Within PET-OMAD-S (machine-learned potential), ZrMo2SiC4 (space group P3m1) is found to have a heat of formation of 0.14 eV/atom. CsRbIn2Br4 (space group C2) (C2 order with 67% unlike pairs) was studied in GGA-PBEsol, where its heat of formation equals -1.28 eV/atom. Ba2ZrSnO6 (space group P4/mmm) was studied in GGA-PBEsol, where its heat of formation equals -2.86 eV/atom. Within GGA-PBEsol, LaYSi2O7 (space group C2/m) (C2 order with 67% unlike pairs) is found to have a heat of formation of -3.31 eV/atom. Within GGA-PBEsol, LuAsO4 (space group P4/nbm) is found to have a heat of formation of -2.39 eV/atom. La3Ni2C6 (space group I4/mmm) was studied in AM05 (remark: doubtful: it includes the strain energy of another functional's geometry), where its heat of formation equals 0.79 eV/atom. TiWCo3 (space group Cc) was studied in HSE06 hybrid DFT (remark: doubtful: it includes the strain energy of another functional's geometry), where its heat of formation equals 0.37 eV/atom. Mg4Zn2STe5 (space group P3m1) was studied in PET-MAD-S 1.6 (machine-learned potential), where its heat of formation equals -0.78 eV/atom. Within vdW-DF2, Zn2Hg3SeTe4 (space group Immm) (remark: doubtful: it includes the strain energy of another functional's geometry) is found to have a heat of formation of 0.11 eV/atom. Within HSE06 hybrid DFT, Fe3Co3Ni4 (space group P3m1) is found to have a heat of formation of -0.03 eV/atom. InB4P4Sb (space group Imm2) was studied in GGA-PBEsol, where its heat of formation equals 0.01 eV/atom. Ru5InAl4 (space group P4/mmm) was studied in MACE-MPA-0 (machine-learned potential), where its heat of formation equals -0.49 eV/atom. CrCu3 (space group Pmmn) was studied in TM (remark: not the ground state; doubtful: it includes the strain energy of another functional's geometry), where its heat of formation equals 0.24 eV/atom. Within GGA-PBEsol, Fe3CoPt4 (space group C2/m) is found to have a heat of formation of -0.18 eV/atom. Within PET-OMat-S (machine-learned potential), FePd4Pt4 (space group C2/m) is found to have a heat of formation of -0.09 eV/atom. Within GGA-PBEsol, Ba3Bi2P4 (space group C2/c) is found to have a heat of formation of -0.62 eV/atom.